DFT results

Ti vacancy in a stack of amorphous ZrO2 between TiN(001) electrodes with 5.2 more O per nm², electrode plane in contact with the oxide, interface 1, first shell of 5 N + 1 O, defect coverage 8.6×10¹³ cm⁻² by r²SCAN (remark: one site in one model; includes another atom's leaving its site) => minimum distance across the vacancy between its O and N neighbors 2.99 Å